First-principles data

Calculations on Ta4WRh in No. 123 with r2SCAN meta-GGA yield an ε_2 at 3 eV excluding the intraband (Drude) term of 16 and an ε_2 at 5 eV excluding the intraband (Drude) term of 15.
With r2SCAN meta-GGA, we obtain for MgNiPt2 in I4/mmm an ε_2 at 0.5 eV excluding the intraband (Drude) term of 44, an ε_2 at 0.75 eV excluding the intraband (Drude) term of 28, an ε_2 at 1 eV excluding the intraband (Drude) term of 32, an ε_2 at 1.25 eV excluding the intraband (Drude) term of 37, an ε_2 at 1.5 eV excluding the intraband (Drude) term of 27 and an ε_2 at 2 eV excluding the intraband (Drude) term of 21.
With r2SCAN meta-GGA, we obtain for SrLaCo2Si2 in No. 99 an ε_2 at 3 eV excluding the intraband (Drude) term of 10 and an ε_2 at 5 eV excluding the intraband (Drude) term of 4.7.
Calculations on Zr3Au2Zn9 in No. 71 with r2SCAN meta-GGA yield an ε_2 at 0.5 eV excluding the intraband (Drude) term of 76, an ε_2 at 0.75 eV excluding the intraband (Drude) term of 50, an ε_2 at 1 eV excluding the intraband (Drude) term of 40, an ε_2 at 1.25 eV excluding the intraband (Drude) term of 37, an ε_2 at 1.5 eV excluding the intraband (Drude) term of 24 and an ε_2 at 2 eV excluding the intraband (Drude) term of 19.
With r2SCAN meta-GGA, we obtain for cubic CuTi2S4 an ε_2 at 0.5 eV excluding the intraband (Drude) term of 9.2, an ε_2 at 0.75 eV excluding the intraband (Drude) term of 9.0, an ε_2 at 1 eV excluding the intraband (Drude) term of 8.9, an ε_2 at 1.25 eV excluding the intraband (Drude) term of 8.9, an ε_2 at 1.5 eV excluding the intraband (Drude) term of 9.4 and an ε_2 at 2 eV excluding the intraband (Drude) term of 9.4.
Calculations on Sr2AuGe in P4/mmm with r2SCAN meta-GGA yield an ε_2 at 0.5 eV excluding the intraband (Drude) term of 20, an ε_2 at 0.75 eV excluding the intraband (Drude) term of 32, an ε_2 at 1 eV excluding the intraband (Drude) term of 31, an ε_2 at 1.25 eV excluding the intraband (Drude) term of 27, an ε_2 at 1.5 eV excluding the intraband (Drude) term of 22 and an ε_2 at 2 eV excluding the intraband (Drude) term of 9.1.
With r2SCAN meta-GGA, we obtain for MgZr2Rh3 in No. 123 an ε_2 at 3 eV excluding the intraband (Drude) term of 13 and an ε_2 at 5 eV excluding the intraband (Drude) term of 12.
Calculations on Ca2Pd4Zn5 in No. 69 with r2SCAN meta-GGA yield an ε_2 at 0.5 eV excluding the intraband (Drude) term of 75, an ε_2 at 0.75 eV excluding the intraband (Drude) term of 47, an ε_2 at 1 eV excluding the intraband (Drude) term of 52, an ε_2 at 1.25 eV excluding the intraband (Drude) term of 33, an ε_2 at 1.5 eV excluding the intraband (Drude) term of 22 and an ε_2 at 2 eV excluding the intraband (Drude) term of 11.
Calculations on TmSnGe in No. 63 with r2SCAN meta-GGA yield an ε_2 at 3 eV excluding the intraband (Drude) term of 17 and an ε_2 at 5 eV excluding the intraband (Drude) term of 9.4.
Calculations on SrAg2Al5 in Immm with r2SCAN meta-GGA yield an ε_2 at 0.5 eV excluding the intraband (Drude) term of 29, an ε_2 at 0.75 eV excluding the intraband (Drude) term of 24, an ε_2 at 1 eV excluding the intraband (Drude) term of 18, an ε_2 at 1.25 eV excluding the intraband (Drude) term of 22, an ε_2 at 1.5 eV excluding the intraband (Drude) term of 32 and an ε_2 at 2 eV excluding the intraband (Drude) term of 32.
Calculations on Hf2ZrCo3 in Cmmm with r2SCAN meta-GGA yield an ε_2 at 3 eV excluding the intraband (Drude) term of 19 and an ε_2 at 5 eV excluding the intraband (Drude) term of 13.
With r2SCAN meta-GGA, we obtain for La2RhPd in Amm2 an ε_2 at 0.5 eV excluding the intraband (Drude) term of 19, an ε_2 at 0.75 eV excluding the intraband (Drude) term of 23, an ε_2 at 1 eV excluding the intraband (Drude) term of 25, an ε_2 at 1.25 eV excluding the intraband (Drude) term of 22, an ε_2 at 1.5 eV excluding the intraband (Drude) term of 21 and an ε_2 at 2 eV excluding the intraband (Drude) term of 22.
Calculations on ScIr5 in No. 65 with r2SCAN meta-GGA yield an ε_2 at 0.5 eV excluding the intraband (Drude) term of 96, an ε_2 at 0.75 eV excluding the intraband (Drude) term of 65, an ε_2 at 1 eV excluding the intraband (Drude) term of 55, an ε_2 at 1.25 eV excluding the intraband (Drude) term of 47, an ε_2 at 1.5 eV excluding the intraband (Drude) term of 42 and an ε_2 at 2 eV excluding the intraband (Drude) term of 40.
With r2SCAN meta-GGA, we obtain for RhPt3B2 in No. 6 an ε_2 at 0.5 eV excluding the intraband (Drude) term of 38, an ε_2 at 0.75 eV excluding the intraband (Drude) term of 18, an ε_2 at 1 eV excluding the intraband (Drude) term of 20, an ε_2 at 1.25 eV excluding the intraband (Drude) term of 19, an ε_2 at 1.5 eV excluding the intraband (Drude) term of 20 and an ε_2 at 2 eV excluding the intraband (Drude) term of 18.
With r2SCAN meta-GGA, we obtain for LuNi2B2C in No. 139 an ε_2 at 3 eV excluding the intraband (Drude) term of 14 and an ε_2 at 5 eV excluding the intraband (Drude) term of 5.7.
Calculations on Ca2Ni3CuSn4 in No. 115 with r2SCAN meta-GGA yield an ε_2 at 0.5 eV excluding the intraband (Drude) term of 75, an ε_2 at 0.75 eV excluding the intraband (Drude) term of 35, an ε_2 at 1 eV excluding the intraband (Drude) term of 26, an ε_2 at 1.25 eV excluding the intraband (Drude) term of 16, an ε_2 at 1.5 eV excluding the intraband (Drude) term of 15 and an ε_2 at 2 eV excluding the intraband (Drude) term of 9.6.
With r2SCAN meta-GGA, we obtain for Ta4CoP in P4/mcc an ε_2 at 3 eV excluding the intraband (Drude) term of 22 and an ε_2 at 5 eV excluding the intraband (Drude) term of 13.
With r2SCAN meta-GGA, we obtain for In5Ga2Sn2 in No. 12 an ε_2 at 0.5 eV excluding the intraband (Drude) term of 163, an ε_2 at 0.75 eV excluding the intraband (Drude) term of 127, an ε_2 at 1 eV excluding the intraband (Drude) term of 89, an ε_2 at 1.25 eV excluding the intraband (Drude) term of 61, an ε_2 at 1.5 eV excluding the intraband (Drude) term of 46 and an ε_2 at 2 eV excluding the intraband (Drude) term of 26.
With r2SCAN meta-GGA, we obtain for Zr4Ge2CN in P-3m1 an ε_2 at 0.5 eV excluding the intraband (Drude) term of 48, an ε_2 at 0.75 eV excluding the intraband (Drude) term of 34, an ε_2 at 1 eV excluding the intraband (Drude) term of 26, an ε_2 at 1.25 eV excluding the intraband (Drude) term of 21, an ε_2 at 1.5 eV excluding the intraband (Drude) term of 19 and an ε_2 at 2 eV excluding the intraband (Drude) term of 17.
With r2SCAN meta-GGA, we obtain for Ba2InGa3Sn4 in No. 115 an ε_2 at 0.5 eV excluding the intraband (Drude) term of 48, an ε_2 at 0.75 eV excluding the intraband (Drude) term of 23, an ε_2 at 1 eV excluding the intraband (Drude) term of 20, an ε_2 at 1.25 eV excluding the intraband (Drude) term of 17, an ε_2 at 1.5 eV excluding the intraband (Drude) term of 21 and an ε_2 at 2 eV excluding the intraband (Drude) term of 26.
Calculations on NaBa2Ag2 in No. 127 with r2SCAN meta-GGA yield an ε_2 at 3 eV excluding the intraband (Drude) term of 4.6 and an ε_2 at 5 eV excluding the intraband (Drude) term of 2.2.
Calculations on ZrPdSi in No. 11 with r2SCAN meta-GGA yield an ε_2 at 0.5 eV excluding the intraband (Drude) term of 24, an ε_2 at 0.75 eV excluding the intraband (Drude) term of 23, an ε_2 at 1 eV excluding the intraband (Drude) term of 21, an ε_2 at 1.25 eV excluding the intraband (Drude) term of 22, an ε_2 at 1.5 eV excluding the intraband (Drude) term of 26 and an ε_2 at 2 eV excluding the intraband (Drude) term of 26.
Calculations on BaCu2GaAl2 in No. 63 with r2SCAN meta-GGA yield an ε_2 at 0.5 eV excluding the intraband (Drude) term of 34, an ε_2 at 0.75 eV excluding the intraband (Drude) term of 20, an ε_2 at 1 eV excluding the intraband (Drude) term of 24, an ε_2 at 1.25 eV excluding the intraband (Drude) term of 35, an ε_2 at 1.5 eV excluding the intraband (Drude) term of 36 and an ε_2 at 2 eV excluding the intraband (Drude) term of 28.
Calculations on Y2PdAuGa4 in No. 38 with r2SCAN meta-GGA yield an ε_2 at 0.5 eV excluding the intraband (Drude) term of 36, an ε_2 at 0.75 eV excluding the intraband (Drude) term of 27, an ε_2 at 1 eV excluding the intraband (Drude) term of 32, an ε_2 at 1.25 eV excluding the intraband (Drude) term of 36, an ε_2 at 1.5 eV excluding the intraband (Drude) term of 30 and an ε_2 at 2 eV excluding the intraband (Drude) term of 21.